Simulation summary

Within r2SCAN+rVV10, Co3Se4 [C2/m] is found to have a formation energy from the elements of -0.32 eV atom⁻¹. Experiment gives Co0.75Se (alloy, γ) a formation enthalpy of -71.4 kJ/mol (873 K result recalculated to 298 K with estimated heat capacity, isopiestic vapour pressure). Os4Tm11 [Fm-3m] was studied in r2SCAN+rVV10, where its density ρ equals 12.70 g/cm^3 and its DOS(E_F) equals 0.36 per eV per atom.